## trigonal Al2Pt2MgCa in No. 164, (10-10) face, 3.8 Å slab
r2SCAN meta-GGA results
vacuum work function: 4.4 eV

## tetragonal PdRh2Ti3 in No. 123, (110) face, 6.1 Å slab
HSE06 hybrid DFT results
vacuum work function: 4.2 eV